First-principles data

According to PET-MAD-S 1.6+D3(BJ) (machine-learned potential), SnS2 [R-3m] (+0.5% biaxial strain in the (10-10) plane) has a V/N of 23.1 A^3/atom.